Computed values

Zn2Sb2O7 (C2/m); SevenNet-0 (machine-learned potential); shear modulus (Hill average): 19.84 GPa; Young's modulus (Hill average): 53.61 GPa; Poisson's ratio (Hill average): 0.351; longitudinal speed of sound in a polycrystal: 4.209 km/s; transverse speed of sound in a polycrystal: 2.018 km/s; elastic Debye temperature: 273.5 K